| crystal | space group | system | method | result |
|---|---|---|---|---|
| N-adatom 2×2 surface of GaN(0001), covered with H | - | neutral Sb atom on N's site, 1.05 nm² simulation cell | r2SCAN+rVV10 | Bader charge of Sb in the sixth atomic layer -0.70 e |
| luzonite-type Ga0.75Al0.25As | - | Sb incorporated on the Ga sublattice, chemically ordered alloy | r²SCAN | Q_Bader(Sb), q = +2 0.60 e; Q_Bader(Sb), q = +1 0.60 e; Q_Bader(Sb), q = 0 0.59 e |
| ZrSiO4 | I41/amd | Sb on Si's site | r²SCAN | Q_Bader(Sb), q = +1 2.96 e; Q_Bader(Sb), q = 0 2.42 e; Q_Bader(Sb), q = -1 1.98 e |